Simulation summary

With r²SCAN+D4, we obtain for CdORb$_{2}$Se$_{2}$Zn in Cm (remark: doubtful: it includes the strain energy of another functional's geometry) a formation energy from the elements of -1.22 eV atom⁻¹.
With PBEsol, we obtain for AgCuSi$_{2}$Y in I$\bar{4}$m2 a formation energy from the elements of -0.54 eV atom⁻¹.
With r2SCAN, we obtain for AlGa$_{3}$N$_{3}$P in Pm a formation energy from the elements of -0.62 eV atom⁻¹.
Calculations on AlBaSnZn$_{2}$ in I4mm with vdW-DF-cx yield a formation energy from the elements of -0.37 eV atom⁻¹.
With PET-MAD-S 1.6 (machine-learned potential), we obtain for Pd$_{2}$TaTi in P4mm a formation energy from the elements of -0.44 eV atom⁻¹.
Calculations on F$_{3}$InV in Pm$\bar{3}$m with HSE06 yield a formation energy from the elements of -2.58 eV atom⁻¹.
Calculations on AlBr$_{6}$Cs$_{2}$Na in Fm$\bar{3}$m with PBEsol yield a formation energy from the elements of -1.65 eV atom⁻¹.
Calculations on Ba$_{2}$SrZn$_{2}$ in P$\bar{3}$m1 with AM05 yield a formation energy from the elements of -0.03 eV atom⁻¹.
With vdW-DF, we obtain for AuBiF$_{4}$ in I4$_{1}$/amd a formation energy from the elements of -1.88 eV atom⁻¹.
With rev-vdW-DF2, we obtain for Ni$_{3}$Ta in Pm$\bar{3}$n a formation energy from the elements of -0.30 eV atom⁻¹.
Calculations on BaLa$_{2}$Pt$_{3}$Sn$_{3}$ in R32 with HSE06 yield a formation energy from the elements of -1.01 eV atom⁻¹.
With MS-PBEl, we obtain for Be2CdZnSe4 in R3m a formation energy from the elements of -0.64 eV atom⁻¹.
Calculations on HgLi$_{2}$S$_{3}$SeSi in Cm with PBEsol+D3 yield a formation energy from the elements of -0.90 eV atom⁻¹.
Calculations on La4RuIrAg2 in Pm with r²SCAN+rVV10 (remark: doubtful: it includes the strain energy of another functional's geometry) yield a formation energy from the elements of -0.45 eV atom⁻¹.
With LDA, we obtain for ZrN in P-62m a formation energy from the elements of -1.83 eV atom⁻¹. Experiment gives ZrN (Fm-3m) a formation enthalpy of -87 kcal/mol (298 K).
With r2SCAN, we obtain for Be$_{4}$S$_{5}$Se$_{3}$Zn$_{4}$ in P3m1 a formation energy from the elements of -0.98 eV atom⁻¹.
Calculations on GePtTe in P2$_{1}$3 with GAM yield a formation energy from the elements of -0.21 eV atom⁻¹.
With r²SCAN+D3(BJ)-ATM+SOC, we obtain for Ga$_{2}$Te$_{3}$ in I4$_{1}$md (remark: doubtful: it includes the strain energy of another functional's geometry) a formation energy from the elements of -0.35 eV atom⁻¹. When Ga2Te3 (F-43m) is measured, the formation enthalpy is -199 kJ/mol (298 K, calorimetry).
Calculations on Co$_{4}$GaY in F$\bar{4}$3m with mBEEF yield a formation energy from the elements of -0.20 eV atom⁻¹.
Calculations on MnNaSb in P4/nmm with PBEsol (remark: not the ground state) yield a formation energy from the elements of 0.09 eV atom⁻¹.
Calculations on Al$_{9}$IrMo$_{2}$ in P312 with vdW-DF-C09 (remark: doubtful: it includes the strain energy of another functional's geometry) yield a formation energy from the elements of -0.26 eV atom⁻¹.
With rVV10, we obtain for SeSn$_{2}$Te$_{4}$Zn$_{3}$ in R$\bar{3}$m a formation energy from the elements of -0.25 eV atom⁻¹.
Calculations on Ba$_{3}$MgO in Pm$\bar{3}$m with HSE06 (remark: doubtful: it includes the strain energy of another functional's geometry) yield a formation energy from the elements of -1.02 eV atom⁻¹.
Calculations on InAl3P3Sb in P3m1 with r2SCAN yield a formation energy from the elements of -0.47 eV atom⁻¹.